First-principles data

Crystal & System & Functional & Remark & Stable charge across the gap of amorphous In3GaZn2O8 [e] \\
\hline
Al_In near the a-Al2O3/a-In3GaZn2O8 interface & 3.1 Å into the amorphous In3GaZn2O8 from interface 1, at a site bonded to 4 O & TASK & one site in one model; shallow levels aren't counted; includes a wider rearrangement of the stack & 0.00 \\
a regular O atom (as a self-trapping site) near the interface of amorphous HfO2 on amorphous In3GaZn2O8 & 1.3 Å into the amorphous In3GaZn2O8 from interface 1, at a site bonded to 1 Hf + 2 In & r²SCAN & one site in one model; shallow levels aren't counted & 0.00 \\